{"compound": "In₂GaAlP₄", "space_group": "Cm", "method": "GFN1-xTB (tight binding)", "bulk modulus B [GPa]": 71}
{"compound": "Sn4S5Te3", "space_group": "R3m", "method": "MACE-MPA-0 (machine-learned potential)", "elastic tensor component C44 [GPa]": 14.55, "highest Γ-point phonon frequency of the simulation cell [1/cm]": 279.8, "Poisson's ratio (Hill)": 0.267, "longitudinal wave velocity of the polycrystalline aggregate [km/s]": 3.112, "transverse sound velocity vt of the polycrystalline aggregate [km/s]": 1.753, "Debye temperature from elastic constants [K]": 191.4}